According to MACE-MPA-0+D3(BJ) (machine-learned potential), monoclinic Ga2STe2 (space group C2/m) ([001], [010] shear strain component = +3.6%) has an energy relative to the unstrained cell of 1.049 meV/atom and a shear stress of 0.306 GPa.